{"formula": "bare Cu(111) slab", "case": "tricarbonyl(trimethylenemethane)ruthenium adsorbed on a full inhibitor layer of pivalic acid (bound by tBuCOOH → C5H9O2* + ½ H2; 3.4 per nm²), less one molecule per cell,, 1.48 nm² cell", "xc": "transition-state theory on r2SCAN+rVV10", "remark": "not checked against measurements; the inhibitors move aside, over an unknown barrier; with estimated vibrations", "log₁₀ of the Arrhenius prefactor for desorption of the intact molecule, in s⁻¹, at 250 °C": 18.1, "common logarithm of k_des in s⁻¹ for the molecularly adsorbed species leaving intact at 150 °C": 4.2, "common logarithm of k_des in s⁻¹ for the molecularly adsorbed species leaving intact at 250 °C": 6.9, "common logarithm of k_des in s⁻¹ for the molecularly adsorbed species leaving intact at 350 °C": 8.6}
{"formula": "bare Ru(0001) slab", "case": "H2O adsorbed on a full inhibitor layer of isopropanol (bound by iPrOH → C3H7O* + ½ H2; 3.8 per nm²), 1.57 nm² cell, gas at 10 Pa", "xc": "transition-state theory on r2SCAN+rVV10", "remark": "this method missed its lab check on layers' densities and losses; includes a rearrangement of the surface", "log₁₀ of the equilibrium fractional surface coverage of the undissociated molecule at 250 °C, reactions excluded": -6.7}
{"formula": "amorphous WO3 with 4.1 OH per nm² (a model of tungsten's native oxide)", "case": "reaction [C4H9O3P]H* + HfCl4 → [C4H9O3P]HfCl3* + HCl at a full inhibitor layer of butylphosphonic acid (bound by BuPO3H2 + OH* → PC4H10O3* + H2O; 1.4 per nm²), 1.46 nm² cell", "xc": "HSE06-D3(BJ)//r2SCAN+rVV10", "remark": "not checked against measurements; one patch of a glass that a learned potential made", "reaction energy between isolated reactants and isolated products [eV]": -0.94}
{"formula": "a-SiO₂ slab with 4.1 surface OH per nm²", "case": "reaction O-H* + RuO4 → O-RuO3(OH)* at a full inhibitor layer of (dimethylamino)dimethyl(octyl)silane (bound by SiMe2(nOct)(NMe2) + H* → SiC10H23* + C2H7N; 2.8 per nm²), 1.45 nm² cell, gas at 10 Pa", "xc": "transition-state theory on HSE06-D3(BJ)//r2SCAN+rVV10", "remark": "not checked against measurements; an unconfirmed saddle; its electronic state is in doubt; one patch of a glass that a learned potential made; the product can fall back, so it assumes a further step that takes 1 s; the slab has a lower form; with estimated vibrations", "common logarithm of the net per-site reaction rate in s⁻¹ at 150 °C, competition from other reactions ignored": -30.3, "common logarithm of the net per-site reaction rate in s⁻¹ at 250 °C, competition from other reactions ignored": -26.8, "common logarithm of the net per-site reaction rate in s⁻¹ at 350 °C, competition from other reactions ignored": -24.4}
{"formula": "bare W(110) slab", "case": "reaction Al(iBu)3 → Al(iBu)2* + iBu* (Al(iBu)3 = triisobutylaluminium) at a full inhibitor layer of butanethiol (bound by BuSH → C4H9S* + ½ H2; 6.1 per nm²), less one molecule per cell,, 1.48 nm² cell, gas at 10 Pa", "xc": "transition-state theory on r2SCAN+rVV10", "remark": "not checked against measurements; from a constrained structure, not a true saddle; the final products' energy is unknown; the inhibitors move aside, over an unknown barrier; the reference layer relaxed to a lower form; with estimated vibrations", "common logarithm of the net per-site reaction rate in s⁻¹ at 150 °C, competition from other reactions ignored": -68.3, "common logarithm of the net per-site reaction rate in s⁻¹ at 250 °C, competition from other reactions ignored": -55.9, "common logarithm of the net per-site reaction rate in s⁻¹ at 350 °C, competition from other reactions ignored": -47.5}
{"formula": "amorphous HfO2 with 6.7 OH per nm²", "case": "reaction O-[C4H12NSi]* + Hf(OiPr)4 → O-Hf(OiPr)3* + [C4H12NSi]OiPr (Hf(OiPr)4 = tetraisopropoxohafnium) at a full inhibitor layer of bis(dimethylamino)dimethylsilane (bound by SiMe2(NMe2)2 + H* → SiC4H12N* + C2H7N; 1.7 per nm²), less one molecule per cell,, 1.19 nm² cell", "xc": "HSE06-D3(BJ)//r2SCAN+rVV10", "remark": "not checked against measurements; crowded by its periodic images; one patch of a glass that a learned potential made", "transition-state energy relative to the adsorbed state [eV]": 1.61}
{"formula": "bare Mo(110) slab", "case": "reaction [C6H12BO2]* + MoO2Cl2 → Cl* + [C6H12BO2]MoO2Cl* at a full inhibitor layer of pinacolborane (bound by HBpin → BC6H12O2* + ½ H2; 2.6 per nm²), 1.54 nm² cell, gas at 10 Pa", "xc": "transition-state theory on r2SCAN+rVV10", "remark": "not checked against measurements; from a constrained structure, not a true saddle; the adsorbed precursor is ionized, so this holds only at about one per cell; the top may be a constrained point on the way into the layer; with estimated vibrations", "Arrhenius activation energy at 400 °C, relative to the adsorbed state [eV]": 1.11, "log10 of the first-order pre-exponential factor for reaction of the adsorbed species in s⁻¹ at 400 °C": 12.2, "log k (base 10, k in s⁻¹) for the surface reaction from the adsorbed state at 400 °C": 3.9}
{"formula": "a-Al₂O₃ with 7.2 F/nm²", "case": "reaction F* + HfCl4 → Cl* + HfFCl3 at a full inhibitor layer of (dimethylamino)trimethylsilane (bound by SiMe3(NMe2) → SiMe3(NMe2)*; 0.9 per nm²), 1.11 nm² cell", "xc": "rev-vdW-DF2//r2SCAN+rVV10", "remark": "not checked against measurements; from a constrained structure, not a true saddle; one patch of a glass that a learned potential made; the slab has a lower form", "TS energy relative to separated reactants [eV]": -0.50, "transition-state energy relative to the adsorbed state [eV]": 0.65, "ΔE_TS = E_TS(with inhibitor) − E_TS(without inhibitor), best site on each surface [eV]": 0.02}
{"formula": "cobalt (0001) with 100% of its fcc hollows filled by adsorbed H", "case": "reaction MoCl5 → MoCl4* + Cl*, 0.84 nm² cell, gas at 10 Pa", "xc": "transition-state theory on optB88-vdW//r2SCAN+rVV10", "remark": "r2SCAN+rVV10 missed its lab check on sticking probabilities; a product has no bond to the surface, and might desorb; a structure isn't fully relaxed; another reaction may be faster; the adsorbed molecule has a nearly broken bond; the product can fall back, so it assumes a further step that takes 1 s; the saddle may be that of another motion", "common logarithm of the net per-site reaction rate in s⁻¹ at 150 °C, competition from other reactions ignored": -12.1, "common logarithm of the net per-site reaction rate in s⁻¹ at 250 °C, competition from other reactions ignored": -12.0, "common logarithm of the net per-site reaction rate in s⁻¹ at 350 °C, competition from other reactions ignored": -12.0, "common logarithm of the net per-site reaction rate in s⁻¹ at 450 °C, competition from other reactions ignored": -11.9}
{"formula": "amorphous Si₃N₄ with surface densities of 4.3 NH₂ and 4.3 NH per nm²", "case": "MoCl5 adsorbed on a full inhibitor layer of phenol (bound by phenol → C6H5O* + H*; 1.7 per nm²), less one molecule per cell,, 1.16 nm² cell", "xc": "transition-state theory on optB88-vdW//r2SCAN+rVV10", "remark": "not checked against measurements; its electronic state is in doubt; one patch of a glass that a learned potential made; the slab has a lower form; with estimated vibrations", "Arrhenius activation energy of molecular desorption at 400 °C [eV]": 1.63, "common logarithm of k_des in s⁻¹ for the molecularly adsorbed species leaving intact at 250 °C": 3.5, "common logarithm of k_des in s⁻¹ for the molecularly adsorbed species leaving intact at 400 °C": 7.0, "common logarithm of k_des in s⁻¹ for the molecularly adsorbed species leaving intact at 550 °C": 9.3}
{"formula": "(0001)-oriented hexagonal La₂O₃ with a hydroxyl-terminated surface carrying 10.0 OH sites per nm²", "case": "reaction O-H* + HfCl4 → O-HfCl3* + HCl at a full inhibitor layer of butanethiol (bound by BuSH + OH* → C4H9S* + H2O; 5.8 per nm²), 1.20 nm² cell, gas at 10 Pa", "xc": "transition-state theory on HSE06-D3(BJ)//r2SCAN+rVV10", "remark": "not checked against measurements; a higher saddle may lie on the way; from a constrained structure, not a true saddle; other bonds change too; the slab has a lower form; the surface has many forms, and lower ones may exist; with estimated vibrations", "Arrhenius activation energy at 250 °C, relative to the adsorbed state [eV]": 1.81, "log k (base 10, k in s⁻¹) for the surface reaction from the adsorbed state at 250 °C": -5.3, "log10 of the reactive uptake coefficient at 250 °C": -18.8}
{"formula": "bare TiC(100)", "case": "reaction RuCp2 → C10H9Ru* + H* (by C-H scission; RuCp2 = bis(cyclopentadienyl)ruthenium), 1.21 nm² cell", "xc": "rev-vdW-DF2//r2SCAN+rVV10", "remark": "not checked against measurements", "adsorbed-product state energy with respect to the isolated reactants (with annealing of the surface) [eV]": -1.25}
{"formula": "TiN(111), with a full layer of F in the places of the next N", "case": "reaction F* + Hf(NEtMe)4 → NEtMe* + HfF(NEtMe)3 (Hf(NEtMe)4 = tetrakis(ethylmethylamido)hafnium), 0.93 nm² cell, gas at 10 Pa", "xc": "transition-state theory on r2SCAN+rVV10", "remark": "this method missed its lab check on sticking probabilities; a higher saddle may lie on the way; a structure isn't fully relaxed; crowded by its periodic images", "common logarithm of the net per-site reaction rate in s⁻¹ at 150 °C, competition from other reactions ignored": -17.6, "common logarithm of the net per-site reaction rate in s⁻¹ at 250 °C, competition from other reactions ignored": -15.4, "common logarithm of the net per-site reaction rate in s⁻¹ at 350 °C, competition from other reactions ignored": -13.8, "common logarithm of the net per-site reaction rate in s⁻¹ at 450 °C, competition from other reactions ignored": -12.7}
{"formula": "amorphous Ta2O5 with 4.7 OH per nm², carrying the product of O-H* + Ru(EtCp)(dmpd) → O-Ru(EtCp)* + Hdmpd", "case": "reaction Ru(EtCp)* + H2 → RuH(EtCp)* + H* (with that H on an atom that held the fragment), 1.27 nm² cell, gas at 10 Pa", "xc": "transition-state theory on HSE06-D3(BJ)//r2SCAN+rVV10", "remark": "not checked against measurements; a bond of the adsorbed molecule is much longer than in the gas; one patch of a glass that a learned potential made; the precursor's own reaction is doubtful; the product can fall back, so it assumes a further step that takes 1 s; the slab has a lower form", "common logarithm of the net per-site reaction rate in s⁻¹ at 150 °C, competition from other reactions ignored": -13.4, "common logarithm of the net per-site reaction rate in s⁻¹ at 250 °C, competition from other reactions ignored": -12.9, "common logarithm of the net per-site reaction rate in s⁻¹ at 350 °C, competition from other reactions ignored": -12.5, "common logarithm of the net per-site reaction rate in s⁻¹ at 450 °C, competition from other reactions ignored": -12.3}
{"formula": "bare Pt(111) slab", "case": "reaction C5H4N* + H2O → pyridine + OH* at a full inhibitor layer of pyridine (bound by pyridine → C5H4N* + ½ H2; 4.2 per nm²), 1.67 nm² cell", "xc": "r2SCAN+rVV10", "partial charge of the reacting C atom at the transition state from Bader analysis [e]": 0.29, "partial charge of the reacting N atom at the transition state from Bader analysis [e]": -1.21, "partial charge of the reacting O atom at the transition state from Bader analysis [e]": -1.05, "partial charge of the reacting H atom at the transition state from Bader analysis [e]": 0.32}
{"formula": "bare C54-TiSi2(001)", "case": "reaction Hf(NMe2)4 → C8H23HfN4* + H* (by C-H scission; Hf(NMe2)4 = tetrakis(dimethylamido)hafnium) at a full inhibitor layer of pyridine (bound by pyridine → C5H4N* + H*; 3.8 per nm²), less one molecule per cell,, 1.57 nm² cell, gas at 10 Pa", "xc": "transition-state theory on optB88-vdW//r2SCAN+rVV10", "remark": "not checked against measurements; assumes that the H is carried off; from a constrained structure, not a true saddle; its electronic state is in doubt; the slab has a lower form; with estimated vibrations", "common logarithm of the net per-site reaction rate in s⁻¹ at 150 °C, competition from other reactions ignored": -14.1, "common logarithm of the net per-site reaction rate in s⁻¹ at 250 °C, competition from other reactions ignored": -12.8, "common logarithm of the net per-site reaction rate in s⁻¹ at 350 °C, competition from other reactions ignored": -11.9}